Computed values

crystal & space group & case & method & remark & migration barrier for diffusion in three dimensions (without zero-point energy) [eV] & migration barrier for diffusion in three dimensions (with zero-point energy from r2SCAN) [eV] \\
\hline
TaSi2 & P6222 & P migration by the interstitial mechanism, on the way P takes a site of Si and pushes that atom out & PBEsol on rescaled r2SCAN geometries & not checked against measurements & 0.73 & 0.71 \\
cubic HfN & Fm$\bar{3}$m, No. 225 & interstitial I (I$_{i}$) diffusion, in its equilibrium configuration I kicks out a host N atom and occupies its site & PBEsol on rescaled r2SCAN geometries & not checked against measurements; the lowest interstitial has a host atom off its site, which may take a high barrier to reach; the small cell strains the interstitial, raising its energy; the small cell strains the saddle, raising its energy; a lower path may have been missed; reaching this path from the most stable site may cost more & 3.49 & 3.48 \\
hexagonal Ti$_5$Si$_3$ & P6$_3$/mcm, No. 193 & interstitial He (He$_{i}$) diffusion & PBEsol on rescaled r2SCAN geometries & not checked against measurements & 2.38 & 2.41 \\
cubic NiSi$_2$ & Fm$\bar{3}$m, No. 225 & interstitial O (O$_{i}$) diffusion & PBEsol on rescaled r2SCAN geometries & not checked against measurements & 0.74 & 0.71 \\
trigonal Ni$_2$Al$_3$ & P$\bar{3}$m1, No. 164 & interstitial I (I$_{i}$) diffusion, in its equilibrium configuration I kicks out a host Al atom and occupies its site & RPBE on rescaled r2SCAN geometries & not checked against measurements; the lowest interstitial has a host atom off its site, which may take a high barrier to reach; in the undisturbed crystal it would dissolve less, bind to vacancies much more strongly and perhaps move faster; reaching this path from the most stable site may cost more & 1.19 & 1.18 \\
orthorhombic Mo$_2$C & Pbcn, No. 60 & interstitial S (S$_{i}$) diffusion, in its equilibrium configuration S kicks out a host C atom and occupies its site & RPBE on rescaled r2SCAN geometries & not checked against measurements; the lowest interstitial has a host atom off its site, which may take a high barrier to reach; in the undisturbed crystal it would dissolve less, bind to vacancies more strongly and perhaps move faster; reaching this path from the most stable site may cost more & 2.47 & 2.47 \\
trigonal V$_2$N & P$\bar{3}$1m, No. 162 & interstitial C (C$_{i}$) diffusion, C kicks out N and takes its lattice site en route & PBEsol on rescaled r2SCAN geometries & not checked against measurements; the lowest interstitial has a host atom off its site, which may take a high barrier to reach; in the undisturbed crystal it would dissolve less, bind to vacancies more strongly and perhaps move faster & 2.82 & 2.78 \\
Mo3Al & Pm-3n & Ar migration by the interstitial mechanism & r2SCAN+rVV10 on rescaled r2SCAN geometries & not checked against measurements & 0.38 & 0.37 \\